Compound & Case & Theory & Remark & Result \\
\hline
amorphous In-Zn mixed oxide with a molar In-to-Zn ratio of 2:1 & In atom (bonded to 6 O; 3.64 Å from the defect) at an O vacancy (charge +2; the missing O was bonded to 3 In; nearest metals In at 1.9 Å, In at 2.2 Å, In at 2.5 Å, In at 3.0 Å and In at 3.2 Å) & LAK on r²SCAN geometries & such values missed their lab check, which had only other elements; a learned potential made the glass & quadrupole coupling C_Q of ¹¹⁵In 135 MHz \\
a-In–Ga–Zn–O with cation ratio In:Ga:Zn = 2:1:2 & In atom (bonded to 6 O; to 5 O without the defect; 3.91 Å from the defect) at an O vacancy holding one H (charge -1; as H on metal; the missing O was bonded to 2 In and 1 Ga; nearest metals Ga at 1.6 Å, In at 1.6 Å, In at 2.8 Å, Ga at 3.2 Å and Zn at 3.5 Å) & LAK on r²SCAN geometries & such values missed their lab check, which had only other elements; a learned potential made the glass; it may ionize in a larger cell; metals trap two of the electrons, and in HSE06 such forms are almost never as stable as charge +1 & quadrupole coupling C_Q of ¹¹⁵In 182 MHz \\
amorphous In-Ga mixed oxide with a molar In-to-Ga ratio of 2:1 & In atom (bonded to 5 O; 2.75 Å from the defect) at interstitial H (charge -1; as a hydroxyl; nearest metals Ga at 2.6 Å, In at 2.7 Å, In at 2.7 Å, In at 2.8 Å and Ga at 3.0 Å) & LAK on r²SCAN geometries & such values missed their lab check, which had only other elements; a learned potential made the glass; it may ionize in a larger cell; metals trap two of the electrons, and in HSE06 such forms are almost never as stable as charge +1; the sign means little, as η is near 1 & quadrupole coupling C_Q of ¹¹⁵In 105 MHz \\
a-In–Ga–Zn–O with cation ratio In:Ga:Zn = 1:2:1 & In atom (bonded to 4 O; to 5 O without the defect; 2.44 Å from the defect) at an O vacancy (charge +2; the missing O was bonded to 2 In and 1 Ga; nearest metals Ga at 2.4 Å, In at 2.4 Å, In at 2.4 Å, Zn at 3.0 Å and In at 3.6 Å) & HSE06 on r²SCAN geometries & such values missed their lab check, which had only other elements; a learned potential made the glass & quadrupole coupling C_Q of ¹¹⁵In -332 MHz \\
amorphous In-Ga mixed oxide with a molar In-to-Ga ratio of 1:2 & In atom (bonded to 5 O; 2.81 Å from the defect) at interstitial H (charge -1; as a hydroxyl; nearest metals Ga at 2.5 Å, Ga at 2.5 Å, Ga at 2.5 Å, Ga at 2.6 Å and In at 2.8 Å) & DFT (r2SCAN) & such values missed their lab check, which had only other elements; a learned potential made the glass; metals trap two of the electrons, and in HSE06 such forms are almost never as stable as charge +1; includes a lasting rearrangement of the glass; the sign means little, as η is near 1 & quadrupole coupling C_Q of ¹¹⁵In 299 MHz; field-gradient asymmetry η 0.94 \\
amorphous In-Ga-Zn oxide (In:Ga:Zn = 4:1:1) & In atom (bonded to 5 O at 2.04 to 2.19 Å), defect-free, quenched sample 7 & LAK on r²SCAN geometries & such values missed their lab check, which had only other elements; a learned potential made the glass & quadrupole coupling C_Q of ¹¹⁵In 163 MHz \\
amorphous In2O3 & In atom (bonded to 6 O at 2.09 to 2.54 Å) (the lower in coupling of 2 such), defect-free, quenched sample 5 & LAK on r²SCAN geometries & such values missed their lab check, which had only other elements; a learned potential made the glass & quadrupole coupling C_Q of ¹¹⁵In 164 MHz \\
amorphous In-Zn oxide (In:Zn = 5:1) & In atom (bonded to 5 O; 3.17 Å from the defect) at interstitial H (charge +1; as a hydroxyl; nearest metals In at 2.7 Å, Zn at 2.7 Å, In at 2.8 Å, In at 2.9 Å and In at 3.2 Å) & HSE06 on r²SCAN geometries & such values missed their lab check, which had only other elements; a learned potential made the glass; includes a lasting rearrangement of the glass & quadrupole coupling C_Q of ¹¹⁵In 294 MHz \\
amorphous In-Ga mixed oxide with a molar In-to-Ga ratio of 1:1 & In atom (bonded to 6 O; 3.67 Å from the defect) at an O vacancy (charge +2; the missing O was bonded to 4 In; nearest metals In at 2.1 Å, In at 2.2 Å, In at 2.2 Å, In at 2.2 Å and Ga at 3.4 Å) & DFT (r2SCAN) & such values missed their lab check, which had only other elements; a learned potential made the glass & quadrupole coupling C_Q of ¹¹⁵In 200 MHz; field-gradient asymmetry η 0.48 \\
a-In–Ga–Zn–O with cation ratio In:Ga:Zn = 2:3:1 & In atom (bonded to 6 O; 2.94 Å from the defect) at an O vacancy with one H 4.2 Å away (charge -1; as H on metal; the missing O was bonded to 2 In and 2 Ga; the metals nearest to the vacant site are In at 1.6 Å, Zn at 1.8 Å, Ga at 1.9 Å, Ga at 3.1 Å and Ga at 3.6 Å) & HSE06 on r²SCAN geometries & such values missed their lab check, which had only other elements; a learned potential made the glass; it may ionize in a larger cell; metals trap two of the electrons, and in HSE06 such forms are almost never as stable as charge +1 & quadrupole coupling C_Q of ¹¹⁵In 153 MHz \\
a-In–Ga–Zn–O with cation ratio In:Ga:Zn = 10:1:1 & In atom (bonded to 4 O; 3.43 Å from the defect) at an O vacancy (charge +2; the missing O was bonded to 2 In and 2 Zn; nearest metals Zn at 2.2 Å, In at 2.3 Å, In at 2.5 Å, Zn at 2.5 Å and In at 3.4 Å) & DFT (r2SCAN) & such values missed their lab check, which had only other elements; a learned potential made the glass & quadrupole coupling C_Q of ¹¹⁵In -283 MHz; field-gradient asymmetry η 0.46 \\
a-In–Ga–Zn–O with cation ratio In:Ga:Zn = 2:1:3 & In atom (bonded to 6 O; to 5 O without the defect; 3.34 Å from the defect) at interstitial H (charge -1; as H on metal; nearest metals Ga at 1.6 Å, Zn at 1.9 Å, Zn at 3.1 Å, In at 3.2 Å and In at 3.3 Å) & LAK on r²SCAN geometries & such values missed their lab check, which had only other elements; a learned potential made the glass; usually not the lowest form at this charge; includes a lasting rearrangement of the glass & quadrupole coupling C_Q of ¹¹⁵In 295 MHz \\
amorphous In-Zn mixed oxide with a molar In-to-Zn ratio of 1:1 & In atom (bonded to 6 O; 3.56 Å from the defect) at interstitial H (charge -1; as a hydroxyl; nearest metals Zn at 2.4 Å, Zn at 2.5 Å, Zn at 2.6 Å, Zn at 2.8 Å and In at 3.3 Å) & HSE06 on r²SCAN geometries & such values missed their lab check, which had only other elements; a learned potential made the glass; it may ionize in a larger cell; metals trap two of the electrons, and in HSE06 such forms are almost never as stable as charge +1; the sign means little, as η is near 1 & quadrupole coupling C_Q of ¹¹⁵In -218 MHz \\
a-In–Ga–Zn–O with cation ratio In:Ga:Zn = 1:4:1 & In atom (bonded to 6 O at 2.11 to 2.55 Å), defect-free, quenched sample 5 & LAK on r²SCAN geometries & such values missed their lab check, which had only other elements; a learned potential made the glass & quadrupole coupling C_Q of ¹¹⁵In 160 MHz \\
amorphous In-Ga-Zn oxide (In:Ga:Zn = 5:1:3) & In atom (bonded to 6 O; 3.30 Å from the defect) at an O vacancy with one H 3.7 Å away (charge +1; as H on metal; the missing O was bonded to 3 In and 1 Zn; the metals nearest to the vacant site are Zn at 1.6 Å, In at 2.1 Å, In at 2.6 Å, Zn at 3.0 Å and In at 3.0 Å) & DFT (r2SCAN) & such values missed their lab check, which had only other elements; a learned potential made the glass & quadrupole coupling C_Q of ¹¹⁵In -100 MHz; field-gradient asymmetry η 0.84 \\
amorphous In-Zn mixed oxide with a molar In-to-Zn ratio of 1:3 & In atom (bonded to 6 O at 2.11 to 2.55 Å), defect-free, quenched sample 7 & LAK on r²SCAN geometries & such values missed their lab check, which had only other elements; a learned potential made the glass & quadrupole coupling C_Q of ¹¹⁵In 306 MHz \\
a-In–Ga–Zn–O with cation ratio In:Ga:Zn = 3:1:2 & In atom (bonded to 6 O; 3.85 Å from the defect) at an O vacancy holding one H (charge -1; as H on metal; the missing O was bonded to 1 In and 3 Zn; nearest metals Zn at 1.7 Å, Zn at 1.9 Å, In at 2.0 Å, Zn at 2.1 Å and Zn at 3.3 Å) & HSE06 on r²SCAN geometries & such values missed their lab check, which had only other elements; a learned potential made the glass; it may ionize in a larger cell; metals trap two of the electrons, and in HSE06 such forms are almost never as stable as charge +1 & quadrupole coupling C_Q of ¹¹⁵In 186 MHz \\
amorphous In-Ga mixed oxide with a molar In-to-Ga ratio of 1:5 & In atom (bonded to 6 O at 2.07 to 2.44 Å), defect-free, quenched sample 5 & r²SCAN with semicore states & such values missed their lab check, which had only other elements; a learned potential made the glass & quadrupole coupling C_Q of ¹¹⁵In 364 MHz \\
a-In–Ga–Zn–O with cation ratio In:Ga:Zn = 3:1:1 & In atom (bonded to 4 O; to 6 O without the defect; 2.21 Å from the defect) at an O vacancy (charge 0; the missing O was bonded to 2 In, 1 Ga and 1 Zn; nearest metals Ga at 1.4 Å, In at 2.0 Å, In at 2.2 Å, Zn at 2.6 Å and Ga at 3.2 Å) & HSE06 on r²SCAN geometries & such values missed their lab check, which had only other elements; a learned potential made the glass; it may ionize in a larger cell; the sign means little, as η is near 1 & quadrupole coupling C_Q of ¹¹⁵In 290 MHz \\
amorphous In-Ga-Zn oxide (In:Ga:Zn = 5:1:6) & In atom (bonded to 5 O; 3.55 Å from the defect) at interstitial H (charge -1; as H on metal; nearest metals Zn at 1.6 Å, Zn at 1.7 Å, In at 3.1 Å, In at 3.4 Å and Zn at 3.4 Å) & DFT (r2SCAN) & such values missed their lab check, which had only other elements; a learned potential made the glass; usually not the lowest form at this charge; includes a lasting rearrangement of the glass & quadrupole coupling C_Q of ¹¹⁵In -210 MHz; field-gradient asymmetry η 0.38 \\
a-In–Ga–Zn–O with cation ratio In:Ga:Zn = 3:2:1 & In atom (bonded to 5 O; to 6 O without the defect; 2.33 Å from the defect) at an O vacancy (charge 0; the missing O was bonded to 1 In, 1 Ga and 1 Zn; nearest metals Zn at 2.1 Å, In at 2.3 Å, Ga at 2.5 Å, Ga at 2.6 Å and Zn at 3.2 Å) & HSE06 on r²SCAN geometries & such values missed their lab check, which had only other elements; a learned potential made the glass & quadrupole coupling C_Q of ¹¹⁵In 325 MHz \\
a-In–Ga–Zn–O with cation ratio In:Ga:Zn = 2:1:1 & In atom (bonded to 6 O at 2.11 to 2.43 Å), defect-free, quenched sample 8 & r²SCAN with semicore states & such values missed their lab check, which had only other elements; a learned potential made the glass & quadrupole coupling C_Q of ¹¹⁵In -281 MHz \\
amorphous In-Ga mixed oxide with a molar In-to-Ga ratio of 3:1 & In atom (bonded to 5 O; 2.85 Å from the defect) at interstitial H (charge -1; as a hydroxyl; nearest metals In at 2.5 Å, Ga at 2.7 Å, In at 2.8 Å, In at 2.8 Å and In at 3.1 Å) & DFT (r2SCAN) & such values missed their lab check, which had only other elements; a learned potential made the glass; metals trap two of the electrons, and in HSE06 such forms are almost never as stable as charge +1 & quadrupole coupling C_Q of ¹¹⁵In -256 MHz; field-gradient asymmetry η 0.88 \\